When NaCaP [P4/nmm] is calculated with PET-MAD-S 1.6 (machine-learned potential), the volume is 22.9 Å³/atom.